DFT results

## polar o-ZrO₂ with 6.25% of the cations replaced by In and 1.56% of the O sites left vacant as compensation, fully relaxed, single Zr₃₀In₂O₆₃ SQS
r2SCAN+rVV10 results
effective coordination number around In: 6.2
d_mean(In), bond length: 2.186 Å
effective coordination number around Zr: 6.7
d_mean(Zr), bond length: 2.144 Å
effective coordination number around O: 3.4
d_mean(O), bond length: 2.145 Å

## the gas-phase ion-pair formation e⁻ + HfF4(py) → HfF3(py)⁺ + F⁻ + e⁻, py: pyridine
PBE0-D3(BJ)//ωB97X-D3(BJ) results
remark: not checked against measurements
thermochemical threshold Eth(0 K): 8.79 eV

## zirconium adatom on molybdenum (110)
r2SCAN+rVV10 results
remark: this method missed its lab check on metal adatoms
adatom adsorption energy E_ads (gas-phase atom as zero, negative if bound): -5.954 eV

## rutile TiO2 (P42/mnm), Mg on Ti's site, charge -1, spin 1/2, about Cs symmetry, nucleus: O with 3 Ti at 1.94 to 1.98 Å, 2.69 Å from the atom with the most spin, mean of 2 alike
PBEsol on HSE06 geometries results
remark: this charge is never the stable one
a_iso(¹⁷O): -2.63 MHz
¹⁷O anisotropic hfi parameter (A∥ − a)/2: -6.17 MHz
¹⁷O quadrupole coupling constant: 1.08 MHz
Voronoi spin population of the atom: 0.038 electrons

## amorphous In-Ga-Zn oxide (In:Ga:Zn = 5:1:3), Zn atom (with a share of the trapped electrons; neighbours O at 1.98, 2.06, 2.09 and 2.22 Å; nearest metal In at 2.55 Å; 2.3 Å from the defect) at an O vacancy holding one H (charge -1; as H on metal; the missing O was bonded to 2 In, 1 Ga and 1 Zn; nearest metals Ga at 2.0 Å, In at 2.2 Å, In at 2.2 Å, Zn at 2.3 Å and In at 3.4 Å)
r²SCAN results
remark: a learned potential made the glass; it may ionize in a larger cell; metals trap two of the electrons, and in HSE06 such forms are almost never as stable as charge +1
defect-induced increase in the s-electron population of the atom's sphere: 0.07

## polar Pca2₁ phase of ZrO₂ with 3.12 cat.% Ba and 6.25 cat.% Ta, fully relaxed, single Zr₂₉Ta₂BaO₆₄ SQS
r²SCAN results
tr(ε^S)/3 (static, relative): 27.7
static dielectric constant for E ∥ a (long axis), clamped cell: 23.4
κ along b (static, fixed strain): 30.8
κ along the polar axis c (static, fixed strain): 29.0

## the aqueous cleavage of the Si-N bond of Si(NHSiH3)2(NH2)-NHSiH3 (a cluster model of silicon nitride) by water (helped by H3PO4), 3 further explicit waters, etchant at 1 mol/L, an alternative to the lowest path found, associative path
LC-ωPBE-D3(BJ)/SMD//B3LYP-D4 results
remark: this method missed its lab check; ωB97M-V's Si-N barriers are far below those from measured etch rates
Gibbs free energy barrier at 25 °C (largest rise from the reactants or any preceding minimum): 30.2 kJ mol⁻¹

## SiOₓ (amorphous, x = 1.5, cell formula Si₄₄O₆₆), reaction Si-O + HF → Si-F + H-O of one molecule with one Si-O bond, single bond of length 1.65 Å chosen for a low saddle-point energy, nearest neighbours 3 O and 1 Si for the attacked Si and 2 Si for the leaving O, angle at the latter 136°
transition-state theory on r2SCAN+rVV10 results
remark: not checked against measurements; the glass is a bond-switching model; the highest of 2 saddles; no tunnelling or back reaction
log10(A/s⁻¹) at 900 °C (ZPE term included in A): 11.7